Simulation summary

With DFT-HSE06, we obtain for Na on C's site in 4H-SiC [P63mc] (4H polytype, hexagonal (h) C site, charge +3, Na relaxed off the site, like an interstitial beside a vacancy) (remark: from a small supercell, whose images affect the defect strongly) a shortest Na–Si distance among the neighbors of Na and of its initial site of 2.26 Å, a Na–Si bond-stretching force constant (closest Si atom among the neighbours of Na and of its original site) of 8.9 eV/Å², a Na–C distance for the 2 nearest C atoms among the neighbors of Na and of its initial site of 2.31 Å, a Na–C bond-stretching force constant k (2 closest C among the neighbours of Na and of its original site) of 3.1 eV/Å², a sodium–silicon separation (2nd–3rd closest Si atoms neighbouring Na or its initial position) of 2.38 Å and a k_stretch(Na–Si) for the 2nd–3rd nearest Si neighbouring Na or its starting site of 7.3 eV/Å².